Within PBE+D3(BJ), HfW3S8 (P-6m2, no. 187) (-3% biaxial strain in the (0001) plane, other dimensions held) is found to have a D(E) averaged from about 0.4 eV below to about 0.4 eV above E_F of 0.129 states/eV per atom, an energy relative to the unstrained structure of 30.29 meV per atom and a mean in-plane stress σ_∥ (positive = tensile) of -9.167 GPa. Within AM05, NbSrKPO6 (F-43m, no. 216) is found to have a theoretical VBM–CBM gap of 0.00 eV. Co2PdSi6 (P-3m1, no. 164) was studied in MACE-MPA-0 (machine-learned potential), where its bulk modulus B equals 175 GPa. Within DFT (PBE), NiSr2TeO6 (I4/m, no. 87) (-1% uniaxial strain along [001]) (remark: not the ground state) is found to have a net magnetization of 0.20 μ_B/atom.